compound & symmetry & system & method & volume [Å³ per atom] \\
\hline
ordered Mg$_{0.2}$Cd$_{0.8}$Se$_{0.6}$Te$_{0.4}$ & R3m & - & PBEsol & 30 \\
Al$_2$GaN$_6$Sc$_3$ & Amm2 & (100) in-plane biaxial strain of +2.4% & PBEsol & 12 \\
TiW & P2$_1$/m & (001) in-plane biaxial strain of +0.5% & LDA & 15 \\
Ni$_8$Pd$_3$Pt & C2/m & - & EAM (force field) & 12 \\
Sc4Se3Te3 & C2/m & - & LDA & 26 \\
InGaNAs & P3m1 & - & PBE & 20 \\
InN$_4$Sc$_2$Y & P4/mmm & - & SevenNet-0 (machine-learned potential) & 13 \\
ordered InGa$_{0.5}$Al$_{0.5}$O$_3$ & P-6m2 & ε_[0001] = +1.5%, uniaxial & PBEsol & 11 \\